Calculated properties

| formula | symmetry | case | method | result |
|---|---|---|---|---|
| CaNiGa4 | Pmma | (001) surface, 20.5 Å film | r²SCAN | computed E<sub>g</sub> 0.00 eV |
| scrutinyite-type tin(IV) oxide | - | Au-for-Sn substitution (Au<sub>Sn</sub>), with 12.5% gold | HSE | unit-cell parameter a 4.698 Å; length of lattice vector b 5.698 Å; lattice parameter c 5.287 Å; ⟨d<sub>NN</sub>⟩ (dopant site, 6-fold coordination) 2.075 Å; relative change in mean atomic volume -0.033 % |
| Zr2Ni2GeSb | I-42d | (110) surface, 6.3 Å film | r2SCAN+rVV10 | E<sub>surf</sub> 1.87 J/m^2 |
| Pt3Al | I4/mcm | Ni substituting for Al, 25% Ni | PBEsol+DMFT | long-time d-shell moment in the paramagnet (maximum over sites) 0.617 Bohr magnetons; instantaneous d-shell moment (maximum over sites) 1.091 Bohr magnetons |